Calculated properties

PbYbZn (P6₃mc, no. 186) by r2SCAN+rVV10 (remark: doubtful) => electronic density of states near the Fermi level (within about 0.2 eV) 1.002 states/eV per atom
GaLaNi(112̄0) surface (P6₃/mmc, no. 194), 4.3-Å-thick slab by HSEsol => electronic density of states near the Fermi level (within about 0.2 eV) 0.701 states/eV per atom